First-principles data

Q: What does PET-OMat-S (machine-learned potential) give for a (001)-oriented surface of NiCu (C2/m) (slab thickness = 3.8 Å)?
A: The specific surface energy is 1.84 J/m².

Q: What does PET-OMat-S (machine-learned potential) give for a neutral Co monovacancy (VCo) in Rh2CoAl3 (P4/mmm) (24-atom supercell, elemental reference states)?
A: The formation energy E_f is 1.33 eV.

Task: estimate the DFT (PBEsol) result for Hf3Fe2Ni (P4/mmm).
Answer: DOS within ~0.4 eV of EF 0.785 states/eV per atom

Q: What does HSE06 hybrid DFT give for V substituting for Nb (next to 12 Co, 1 Nb and 3 W) in TaNb2WCo8 (P3m1) (1 in 6) (remark: doubtful: it includes the strain energy of another functional's geometry)?
A: The substitution energy is 0.38 eV.

Task: estimate the HSE06 hybrid DFT result for a (100)-oriented surface of Na2TlPS4 (I-42m) (slab thickness = 10.6 Å).
Answer: calculated direct gap Eg,dir 3.319 eV

Task: estimate the HSE06 hybrid DFT result for an atomically thin sheet of Bi2Sb2S3Te3.
Answer: calculated largest eigenvalue gap in the neighborhood of the Fermi level 0.526 eV and calculated occupied-unoccupied gap 0.526 eV

Q: What does HSE06 hybrid DFT give for Hg substituting for Al (site 2 of 2) in Sc2GaAl2N5 (R3m) (1 in 8)?
A: The calculated largest eigenvalue gap in the neighborhood of the Fermi level is 1.439 eV, the calculated occupied-unoccupied gap is 0.000 eV, the total spin moment ms of the cell is 1 Bohr magnetons and the maximum local spin moment is 0.119 Bohr magnetons.

Task: estimate the HSE06 hybrid DFT result for Au8Cu7Mo (I4/mmm) (intermediate pair) (remark: doubtful: it includes the strain energy of another functional's geometry).
Answer: E(pair) − E(isolated defects) -1.889 eV

Task: estimate the DFT (PBEsol) result for a neutral Al vacancy (8-fold site) in Rh5NiAl4 (P4/mmm) (40-atom cell, from the pure elements).
Answer: formation energy E_f 3.18 eV

Task: estimate the mBEEF result for the (001) surface of KTlCl4 (I41/a) (3.8 Å film).
Answer: calculated direct gap Eg,dir 3.663 eV

Task: estimate the sX-LDA result for a (11-20)-oriented surface of Sr2Au2PAs (P-6m2) (slab thickness = 6.6 Å) (remark: doubtful: the gap is so narrow that the bands may be crossed or inverted).
Answer: calculated band gap Eg 0.11 eV

Task: estimate the MACE-MPA-0 (machine-learned potential) result for a neutral Y vacancy (next to 3 S and 3 Se) in Y8PtSe3S4 (R-3m) (64-atom cell, from the pure elements).
Answer: formation energy E_f 1.26 eV

Task: estimate the HSE06 hybrid DFT result for a neutral Au monovacancy (VAu) in Ba2CaAu (P4/mmm) (calculated in a cell of 32 atoms).
Answer: DOS within ~0.4 eV of EF 0.910 states/eV per atom

Q: What does HSE06 hybrid DFT give for the (100) surface of Cs2TlVSe4 (I-42m) (12.7 Å film)?
A: The VBM depth below vacuum is 5.67 eV.

Q: What does HSE06 hybrid DFT give for MgSc3N (Pm-3m)?
A: The DOS within ~0.4 eV of EF is 0.537 states/eV per atom.

Task: estimate the OFR2 result for a neutral H interstitial (H(i)) in TiNb2Zn6 (P6/mmm) (27-atom supercell, elemental reference states) (remark: doubtful: it includes the strain energy of another functional's geometry).
Answer: formation energy E_f 0.02 eV

Q: What does PBEsol+DMFT give for CaMnIn4S8 (R3m) (remark: not the ground state)?
A: The maximum long-time d-shell magnetic moment in the paramagnetic phase is 4.544 Bohr magnetons and the largest instantaneous d-shell magnetic moment is 4.584 Bohr magnetons.

Task: estimate the r2SCAN meta-GGA result for a Bi atom occupying a Mn lattice site (BiMn) (next to 6 Te and 1 Ti) in Mn2TiCrTe6 (R3) (1 of 8 replaced).
Answer: DOS within ~0.4 eV of EF 0.472 states/eV per atom, spin polarization P close to the Fermi level 5.72 %, total spin moment ms of the cell 7.582 Bohr magnetons and maximum local spin moment 4.288 Bohr magnetons

Q: What does HSE06 hybrid DFT give for a neutral B interstitial (B(i)) in Sc4BiTe2Se (P2/m) (32-atom supercell, elemental reference states) (remark: doubtful: it includes the strain energy of another functional's geometry)?
A: The formation energy E_f is 2.12 eV.

Q: What does r2SCAN+D3(BJ)-ATM give for a neutral Ga antisite on the S site (GaS) (5-fold site) in Ag3GaBi3S8 (R-3m) (30-atom supercell, elemental reference states) (remark: doubtful: it includes the strain energy of another functional's geometry)?
A: The formation energy E_f is 0.87 eV.

Q: What does HSE06 hybrid DFT give for a neutral In monovacancy (VIn) in Rh2InP (Pmmn) (calculated in a cell of 32 atoms)?
A: The DOS within ~0.4 eV of EF is 0.281 states/eV per atom.

Task: estimate the HSE06 hybrid DFT result for the (10-11) surface of Sc4Co2Cu (R-3m) (11.2 Å film) (remark: doubtful: it includes the strain energy of another functional's geometry).
Answer: specific surface energy 1.67 J/m²

Task: estimate the r2SCAN meta-GGA result for a neutral K monovacancy (VK) (site 2 of 2) in K2CoSnO4 (I-4) (calculated in a cell of 32 atoms).
Answer: average outward displacement of the defect's nearest neighbors 0.070 angstrom and largest displacement of a host atom 0.233 angstrom

Task: estimate the optB88-vdW result for a (11-20)-cut slab of BaNiF6 (≈11 Å thick, F → Br substitution at the outermost F sites).
Answer: DOS within ~0.2 eV of EF 0.456 states/eV per atom, spin polarization P close to the Fermi level -16.21 % and maximum local spin moment 1.736 Bohr magnetons